Computed values

Q: What does DFT-r2SCAN give for Li2YbTl (space group Fm-3m)?
A: The heat of formation is -0.28 eV per atom.

Task: estimate the DFT-r2SCAN result for PtGaAl (space group P4_2/mmc).
Answer: heat of formation -0.80 eV per atom

Task: estimate the DFT-r2SCAN result for TcBeGa2 (space group I4/mmm).
Answer: heat of formation -0.17 eV per atom

Q: What does r2SCAN+rVV10 give for CuCd2GaTe4 (space group I-42m)?
A: The heat of formation is -0.39 eV per atom.